With RS-DDH, we obtain for BeZnCd$_2$S$_2$Se$_2$ in Pm a computed VBM–CBM gap of 2.76 eV.
With HSE06 hybrid DFT, we obtain for CaNi2Si in P63/mmc a computed VBM–CBM gap of 0.00 eV.
Calculations on La$_2$PtZn in Amm2 with GGA-PBEsol yield a computed VBM–CBM gap of 0.00 eV.
Calculations on Ta2NbVS8 in Pmm2 with HISS yield a computed VBM–CBM gap of 0.00 eV.
With r2SCAN meta-GGA, we obtain for chalcopyrite silver aluminum ditelluride (ε$_{biax}$ = -1.6% in the (110) plane) a computed VBM–CBM gap of 1.76 eV. In experiments on unstrained AgAlTe2 (chalcopyrite, I-42d), the band gap is 2.35 eV.
With PBE0, we obtain for KNaAg$_2$C$_4$N$_4$ in P2/m (at 8 GPa) a computed VBM–CBM gap of 4.23 eV.
Calculations on Na2ThP2 in P-3m1 (+4.5% uniaxial strain along [0001]) with RS-DDH yield a computed VBM–CBM gap of 1.98 eV.
With r²SCAN+D3(BJ), we obtain for BeCN$_2$ in I$\bar{4}$m2 (under uniaxial strain of +2% in the [001] direction) a computed VBM–CBM gap of 4.03 eV.